According to PBEsol, Hf<sub>3</sub>SiSe<sub>8</sub> (C2/m) has a formation energy per atom of -0.89 eV atom⁻¹.
At the PBE level, a 2D slab of GeS shows an ionization potential (IP) of 4.56 eV.